First-principles data

Y2Ni3PdAs4 [P-4m2] by r2SCAN meta-GGA => reflectance (450 nm) 48 %, reflectance (550 nm) 50 %, reflectance (633 nm) 49 %, reflectance (650 nm) 49 %